{"formula": "Gd2HfS5", "sg": "Pnma, No. 62", "xc": "r²SCAN shifted to the HSE06 gap", "computed onset above band gap [eV]": 0.48, "onset of direct absorption at 10 per μm [eV]": 3.05, "direct absorption at 589 nm [per μm]": 0.18, "efficiency of an ideal solar cell 0.5 μm thick by direct absorption [%]": 12.2}
{"formula": "FeGa2Zr6", "sg": "P-62m, No. 189", "xc": "r2SCAN", "net magnetic moment [μB/atom]": 0.0}
{"formula": "GaNb2Te4", "sg": "C2/m, No. 12", "xc": "r²SCAN+rVV10", "computed band gap with spin-orbit coupling [eV]": 0.00}
{"formula": "DySe6Tb2Tl3", "sg": "C2/m, No. 12", "xc": "r²SCAN+rVV10 shifted to the HSE06 gap", "refractive index at 589 nm (along b)": 2.96, "refractive index at 589 nm (along a)": 2.96, "refractive index at 589 nm (perpendicular to the ab plane)": 3.07}
{"formula": "Bi2In5Te", "sg": "Cm, No. 8", "xc": "r²SCAN+rVV10", "permittivity at 633 nm (ε1)": -16, "permittivity at 633 nm (ε2)": 32}
{"formula": "B2Rh5SiZn2", "sg": "P4/mbm, No. 127", "xc": "r2SCAN", "mean Bader charge (Rh) [e]": -0.45, "mean Bader charge (Zn) [e]": 0.68, "mean Bader charge (Si) [e]": 0.75, "mean Bader charge (B) [e]": 0.06}
{"formula": "Ag5Cl12Sc2", "sg": "C2/m, No. 12", "xc": "r²SCAN+rVV10", "volume [Å³/atom]": 23}
{"formula": "AcAuZn", "sg": "P6_3/mmc, No. 194", "xc": "r2SCAN", "width of hyperbolic range [eV]": 0.00, "mean interband ε2 from 800 to 2500 nm": 42}
{"formula": "C11H16Cl2CuN4", "sg": "P-1", "xc": "r²SCAN+rVV10", "electrons per atom (filled shells, C 2p)": 2.8, "band centre from the valence band top (filled shells, C 2p) [eV]": -4.65, "electrons per atom (filled shells, Cl 3p)": 5.6, "band centre from the valence band top (filled shells, Cl 3p) [eV]": -1.89}
{"formula": "AuCuPd", "sg": "I4mm, No. 107", "xc": "r2SCAN", "plasma frequency [eV]": 6.74, "rms Fermi velocity [×10⁵ m/s]": 9.45, "resistivity times mean free path [×10⁻¹⁶ Ω m²]": 10.4, "lowest plasma frequency [eV]": 6.68, "highest plasma frequency [eV]": 6.86, "resistivity times mean free path along best axis [×10⁻¹⁶ Ω m²]": 10.1}
{"formula": "Ir2K3O6", "sg": "R-3, No. 148", "xc": "r2SCAN", "elastic constant (C11) [GPa]": 81.9, "elastic constant (C12) [GPa]": 37.3, "elastic constant (C13) [GPa]": 27.7, "elastic constant (C33) [GPa]": 221, "elastic constant (C44) [GPa]": 14.4, "elastic constant (C14) [GPa]": 5.6}
{"formula": "AgF8Ni2Zn", "sg": "C2/m, No. 12", "xc": "r²SCAN+U", "nearest neighbours (Ni–F) [Å]": 1.95, "nearest neighbours (Zn–F) [Å]": 1.96, "nearest neighbours (Ag–F) [Å]": 2.11}
{"formula": "Ba2Pd3Zn", "sg": "Pmm2, No. 25", "xc": "r2SCAN", "absorption of a small sphere in water (400 to 700 nm) [μm²/μm³]": 19, "absorption of a small sphere in water (700 to 1350 nm) [μm²/μm³]": 7.7}
{"formula": "NSnSr", "sg": "P4/nmm, No. 129", "xc": "r2SCAN", "electrons per atom (filled shells, Sn 5s)": 1.4, "band centre from the Fermi level (filled shells, Sn 5s) [eV]": -7.41, "electrons per atom (filled shells, Sn 5p)": 2.3, "band centre from the Fermi level (filled shells, Sn 5p) [eV]": -3.58, "electrons per atom (filled shells, N 2p)": 4.5, "band centre from the Fermi level (filled shells, N 2p) [eV]": -2.65}
{"formula": "Al3IrY4", "sg": "Pmm2, No. 25", "xc": "r2SCAN", "resistivity times mean free path along worst axis [×10⁻¹⁶ Ω m²]": 71.7, "spin polarisation of current [%]": 4}
{"formula": "Br8Mn3Pb", "sg": "R-3m, No. 166", "xc": "r²SCAN+U+rVV10", "hole mass (in the ab plane) [m_e]": 1.6, "hole mass (along c) [m_e]": 10}